Simulation summary

compound & space group & case & theory & remark & result & expt. \\
\hline
trigonal NaO & P31m & point defect F(O) (site 1 of 2), on 1 of 18 sublattice sites & DFT (PBEsol) & - & calculated largest energy gap near the Fermi level 2.146 eV; calculated ε(lowest unoccupied) − ε(highest occupied) 0.000 eV & - \\
tetragonal MnCoNi6 & P4/mmm & point defect Ni(Co)^{0}, 32-atom supercell & DFT (PBEsol) & - & mean density of states in a window of roughly ±0.4 eV centred on E_F 1.256 states/eV per atom; electron spin polarization in an energy window around E_F -41.47 %; net μ_spin per cell 33.6 μ_B; largest single-site spin moment (m_max) 3.230 μ_B & - \\
rhombohedral Si2GeSn(11-20) surface & R3m & H-passivated thin film, t = 4.1 Å & DFT (PBEsol) & doubtful: it includes the strain energy of another functional's geometry & γ (relative to bulk and molecular H2) 0.193 J/m2 & - \\
CaZrNP & R3m & (11-20) surface, 3.5 Å film & PET-OMat-S (machine-learned potential) & - & γ_surf 0.73 J/m2 & - \\
KNaZn2F6 & Fm-3m & - & DFT (PBEsol) & - & electron effective mass 0.44 m₀ & - \\
monoclinic MoReS3Se & Pm & ultrathin sheet, 2-layer stack & revPBE & doubtful & electron work function 4.06 eV & - \\
monoclinic Sb4SeTe5 & C2/m & - & PET-OMat-S (machine-learned potential) & doubtful: it relaxed to a cell whose proportions differ from the given one's by over 8% & enthalpy of formation -0.16 eV/atom & - \\
monoclinic GaAlSb2 & Cm & - & DFT (PBEsol) & doubtful: the cells may differ in a second way, such as a distortion that only some of them made, so their differences needn't come from the stated change & volume per atom 22.5 A^3/atom & - \\
NbTi & Cmmm & - & DFT (PBE) & - & mean density of states in a window of roughly ±0.2 eV centred on E_F 1.651 states/eV per atom; average Fermi velocity 3.674 10⁵ m/s & - \\
γ′-Ni3Ga(111) surface & - & slab thickness = 8.1 Å & WC & - & magnetic moment per atom 0.20 μB/atom & - \\
trigonal Te & P3221 & neutral Te vacancy, 27-atom cell, from the pure elements & rev-vdW-DF2 & doubtful: the k-mesh, or the interpolation on it, may be too coarse & formation energy 1.19 eV & Te (P3121): vacancy formation energy 0.8 eV (single crystal, approximate, from quenched-in acceptor concentration attributed to vacancies, quenching) \\
orthorhombic PbSn3O4 & Amm2 & ultrathin sheet, 2-layer stack & DFT-LDA & doubtful & E_vac − E_VBM 4.12 eV & - \\